DFT results

Q: What does SOGGA give for LuCuSi in P63/mmc?
A: The N(E) within ~0.4 eV of E_F is 0.401 states/eV per atom.

Task: estimate the r²SCAN result for the neutral He interstitial (He_i) in LaCu2O4 in I41/a (28-atom host supercell) (remark: doubtful: the cells may differ in a second way, such as a distortion that only some of them made, so their differences needn't come from the stated change).
Answer: N(E) within ~0.4 eV of E_F 0.157 states/eV per atom, spin polarization ratio near the Fermi energy 55.90 % and largest single-site spin moment (m_max) 0.547 Bohr magnetons

Task: estimate the r²SCAN result for a neutral Sn interstitial in Co5Ga3Sn2 in P21/m (40-atom cell) (remark: doubtful: a missing or small moment may come from starting with too little spin, or none).
Answer: N(E) within ~0.4 eV of E_F 0.882 states/eV per atom

Q: What does GGA-PBEsol give for an Al-for-B substitution (Al_B) (6-fold site) in Ru2B3 in P63/mmc (1/24 substitution)?
A: The N(E) within ~0.4 eV of E_F is 0.241 states/eV per atom.

Task: estimate the r²SCAN result for N substituting for O in La2Y2Ge2O in I4/mmm (1 in 5) (remark: doubtful: the average over energy may be far from the value at the Fermi level itself, and can even change the other way).
Answer: N(E) within ~0.4 eV of E_F 0.706 states/eV per atom

Q: What does mBEEF give for a W-for-Zr substitution (W_Zr) in ScHfZr2N in P2/m (1/12 substitution)?
A: The N(E) within ~0.4 eV of E_F is 0.886 states/eV per atom.

Task: estimate the r²SCAN result for a P-for-As substitution (P_As) in Ba2As in I4/mmm (1/10 substitution).
Answer: N(E) within ~0.4 eV of E_F 0.526 states/eV per atom

Task: estimate the LDA result for a Cd-for-Al substitution (Cd_Al) (13-fold site) in Ti6Ir7Al16 in Fm-3m (1/16 substitution) (remark: doubtful).
Answer: N(E) within ~0.4 eV of E_F 0.594 states/eV per atom

Task: estimate the HSE06 result for a Zn-for-Pt substitution (Zn_Pt) in NbPtSi in Pnma (1/8 substitution).
Answer: N(E) within ~0.4 eV of E_F 0.360 states/eV per atom

Q: What does HSE06 give for a Ti-for-vanadium substitution (Ti_V) (site 4 of 4) in V15Rh in Pm-3m (1/30 substitution) (remark: doubtful: the cells may differ in a second way, such as a distortion that only some of them made, so their differences needn't come from the stated change)?
A: The N(E) within ~0.4 eV of E_F is 1.022 states/eV per atom.

Task: estimate the r2SCAN+SOC result for tetragonal yttrium dicarbide in I4/mmm.
Answer: N(E) within ~0.4 eV of E_F 0.250 states/eV per atom

Task: estimate the r²SCAN result for Hf3GaC in Cmcm.
Answer: N(E) within ~0.4 eV of E_F 0.495 states/eV per atom